Computed values

## SrH2O2 (Pnma), Pb substituting for Sr, 1 in 8
PBEsol results
substitution energy: 4.27 eV

## C11b Cr2Al (I4/mmm), Na substituting for Cr, 1 in 18
SCAN+rVV10 results
remark: doubtful: it includes the strain energy of another functional's geometry
substitution energy: 3.84 eV

## Ba2 Ge2 O1 Y2 (No. 139), substitutional sulfur impurity at the oxygen site (S(O)), 1 in 5
PBEsol results
substitution energy: 2.86 eV

## B1 TaC, substitutional iridium impurity at the tantalum site (Ir(Ta)), 1 in 16
PBEsol results
substitution energy: 4.55 eV

## Ba2CdS3 (Pnma), Ca substituting for Ba (10-fold site), 1 in 16
HSE06 results
remark: doubtful: it includes the strain energy of another functional's geometry
substitution energy: 0.77 eV

## CuAu-type CuInS2, substitutional iridium impurity at the indium site (Ir(In)), 1 in 8
PBEsol results
remark: doubtful
substitution energy: 2.55 eV

## Cu1 N2 P1 (No. 122), substitutional iron impurity at the phosphorus site (Fe(P)), 1 in 8
HSE06 results
remark: doubtful: it includes the strain energy of another functional's geometry
substitution energy: 3.26 eV

## Ag1 In1 Mg2 Se4 (No. 8), substitutional lead impurity at the silver site (Pb(Ag)), 1 in 4
r2SCAN results
substitution energy: 0.80 eV

## half-Heusler TiPtGe, substitutional sodium impurity at the platinum site (Na(Pt)), 1 in 8
MACE-MPA-0 (machine-learned potential) results
substitution energy: 5.45 eV

## Al1 Pd6 Ta1 (No. 123), substitutional silver impurity at the palladium site (Ag(Pd)) (next to 4 Al and 8 Pd), 1 in 24
rev-vdW-DF2 results
remark: doubtful: it includes the strain energy of another functional's geometry
substitution energy: 0.90 eV

## Sr3CaHf4O12 (Pm), Sc substituting for Hf (site 2 of 2), 1 in 8
r2SCAN results
remark: doubtful
substitution energy: 3.18 eV

## cubic TiS2 (No. 227), substitutional iridium impurity at the titanium site (Ir(Ti)), 1 in 16
PBEsol results
substitution energy: 3.12 eV

## Ge2 Mg3 (No. 96), substitutional silicon impurity at the germanium site (Si(Ge)), 1 in 16
LDA results
remark: doubtful: it includes the strain energy of another functional's geometry
substitution energy: 0.45 eV

## Ir1 Nb1 (No. 51), substitutional vanadium impurity at the niobium site (site 2 of 2), 1 in 12
vdW-DF-cx results
remark: doubtful: it includes the strain energy of another functional's geometry
substitution energy: 0.22 eV

## Ag2 Mg9 Sr1 (No. 191), substitutional lead impurity at the silver site (Pb(Ag)), 1 in 12
PBEsol results
remark: doubtful
substitution energy: 0.17 eV

## Sc4ZrNi2Bi (Fmmm), Mg substituting for Bi, 1 in 4
PBEsol results
substitution energy: 2.18 eV

## TiPd5Sb (P4/mmm), Cd substituting for Sb, 1 in 4
OFR2 results
remark: doubtful: it includes the strain energy of another functional's geometry
substitution energy: -0.03 eV

## Cu2 S4 Sn1 Zn1 (No. 82), substitutional tellurium impurity at the zinc site (Te(Zn)), 1 in 4
LDA results
remark: doubtful: it includes the strain energy of another functional's geometry
substitution energy: 3.64 eV

## La2 Mg5 Y1 (No. 12), substitutional hafnium impurity at the yttrium site (Hf(Y)), 1 in 4
WC results
remark: doubtful: it includes the strain energy of another functional's geometry
substitution energy: 1.06 eV

## CuZn15 (P-6m2), Sn substituting for Zn (site 1 of 5), 1 in 45
r2SCAN+rVV10 results
remark: doubtful
substitution energy: 1.51 eV

## ordered Hg0.5Zn0.5C2N2Se2 (No. 82), substitutional boron impurity at the carbon site (B(C)), 1 in 8
PET-OMat-S (machine-learned potential) results
remark: doubtful: it relaxed to a cell whose proportions differ from the given one's by over 8%
substitution energy: 0.66 eV

## C15 ScAl2 (No. 227), substitutional cadmium impurity at the aluminum site (Cd(Al)), 1 in 16
LAK results
remark: doubtful: it includes the strain energy of another functional's geometry
substitution energy: 1.10 eV

## Hf5Ga2Sb (Fmmm), Sn substituting for Sb, 1 in 4
rev-vdW-DF2 results
remark: doubtful: it includes the strain energy of another functional's geometry
substitution energy: 0.47 eV

## Co3 Fe1 Sc2 (No. 166), substitutional nickel impurity at the iron site (Ni(Fe)), 1 in 4
PBEsol results
substitution energy: -0.14 eV